| crystal | symmetry | system | method | remark | result |
|---|---|---|---|---|---|
| beta-Ga2O3 | C2/m | vanadium (V, which isn't a vacancy) on Ga's site, on the Ga site with 4 O neighbours at a mean 1.84 Å, net spin 0 μB at charge +2 and 1 μB at charge +1, in a metastable form at charge +1 | HISS | the host also self-traps holes; such barriers missed their lab check, and real ones can be far lower | classical capture barrier from the configuration-coordinate curves (hole capture at charge +1) 0.10 eV; Marcus capture barrier (hole capture at charge +1) 0.08 eV |
| monoclinic HfO2 | - | V_O–W_Hf, on the O site with 3 Hf neighbours at a mean 2.08 Å, net spin 1 μB at charge +3 and 2 μB at charge +2 | hybrid DFT (HSE06) | the spin is unsure; the pair isn't bound at some charges; such barriers missed their lab check, and real ones can be far lower | classical capture barrier from the configuration-coordinate curves (electron capture at charge +3) 0.87 eV; Marcus capture barrier (electron capture at charge +3) 0.74 eV |
| 4H-SiC | P6_3mc | Al_Si–Al_Si, on the quasi-cubic site of Si and the quasi-cubic site of Si, net spin 2 μB at charge 0 and 1 μB at charge -1, in a metastable form at charge -1 | HISS | the spin is unsure; from an extrapolated curve; such barriers missed their lab check, and real ones can be far lower | classical capture barrier from the configuration-coordinate curves (hole capture at charge -1) 0.00 eV |
| HfZrO4 | Pc | V_O–Sc_Hf, on the O site with 2 Hf + 1 Zr neighbours at a mean 2.11 Å, net spin 0 μB at charge +1 and 1 μB at charge 0 | DD-r²SCAN | such barriers missed their lab check, and real ones can be far lower | classical capture barrier from the configuration-coordinate curves (electron capture at charge +1) 0.18 eV; Marcus capture barrier (electron capture at charge +1) 0.13 eV |
| InGaZnO4 | P2/m | F_i–Hf_In, with its cations ordered, on the In site with 6 O neighbours at a mean 2.19 Å, net spin 1 μB at charge +1 and 0 μB at charge 0, in a metastable form at charge 0 | HISS | from an extrapolated curve; such barriers missed their lab check, and real ones can be far lower | classical capture barrier from the configuration-coordinate curves (hole capture at charge 0) 0.01 eV |